First-principles data

Al substituting for Si in V5RuSi2 (P-4m2) (1 in 8) was studied in DFT-r2SCAN, where its unit-cell parameter a equals 4.655 Å, its cell length c equals 4.718 Å, its average distance from the impurity site to the 12 nearest atoms equals 2.637 Å and its relative change in volume per atom equals 0.706 %.
Within DFT-r2SCAN, monoclinic NaTaBr6 (C2/m) (remark: doubtful) is found to have an average electron effective mass of 1.49 m_0.